Calculated properties

Formula  Space group  Functional  Result
Al<sub>3</sub>Rh<sub>4</sub>Sc  P4/mmm  r2SCAN  mean Sc Bader volume 9.0 Å³; mean Rh Bader volume 21.3 Å³; mean Al Bader volume 5.9 Å³
Bi2MgS4  C2/m  r2SCAN  mean Bi Bader volume 23.2 Å³; mean Mg Bader volume 5.9 Å³; mean S Bader volume 29.6 Å³
AgSe2Cl  P21/c  r2SCAN+rVV10  mean Ag Bader volume 20.6 Å³; mean Se Bader volume 25.1 Å³; mean Cl Bader volume 28.6 Å³
C<sub>4</sub>H<sub>6</sub>AuClN<sub>2</sub>  P-1  r2SCAN+rVV10  mean Au Bader volume 27.4 Å³; mean C Bader volume 9.8 Å³; mean N Bader volume 11.9 Å³; mean H Bader volume 5.9 Å³; mean Cl Bader volume 30.4 Å³
Si<sub>2</sub>Ti<sub>2</sub>V  P4/mbm  r2SCAN  mean Ti Bader volume 10.5 Å³; mean V Bader volume 13.5 Å³; mean Si Bader volume 18.9 Å³
AlCa<sub>2</sub>Cu<sub>3</sub>Zn<sub>4</sub>  P-4m2  r2SCAN  mean Ca Bader volume 14.0 Å³; mean Cu Bader volume 18.9 Å³; mean Zn Bader volume 19.6 Å³; mean Al Bader volume 13.8 Å³
Na3Sc2PaS6  C2/m  r2SCAN  mean Na Bader volume 9.1 Å³; mean Sc Bader volume 10.7 Å³; mean Pa Bader volume 20.1 Å³; mean S Bader volume 31.0 Å³
AuPd<sub>2</sub>Rh  R-3m  r2SCAN  mean Rh Bader volume 14.8 Å³; mean Pd Bader volume 15.0 Å³; mean Au Bader volume 16.8 Å³
AlNb  Cmmm  r2SCAN  mean Nb Bader volume 18.2 Å³; mean Al Bader volume 15.2 Å³
La2Pt3AlSn4  P-4m2  r2SCAN  mean La Bader volume 23.1 Å³; mean Pt Bader volume 26.5 Å³; mean Al Bader volume 12.7 Å³; mean Sn Bader volume 22.5 Å³
Br<sub>2</sub>FIn  Immm  r2SCAN+rVV10  mean In Bader volume 13.6 Å³; mean Br Bader volume 35.9 Å³; mean F Bader volume 16.0 Å³
Br<sub>2</sub>Cl<sub>4</sub>Rb<sub>2</sub>Rh  I4/mmm  r2SCAN+rVV10  mean Rb Bader volume 26.4 Å³; mean Rh Bader volume 13.1 Å³; mean Br Bader volume 32.3 Å³; mean Cl Bader volume 28.4 Å³